Computed values

Compound; Symmetry; Theory; Distance to the convex hull [meV per atom]; E_coh per atom [eV per atom]; ρ [g/cm3]
C6H2ClN3O6; P21/c; r²SCAN+rVV10; 740; 4.74; 1.94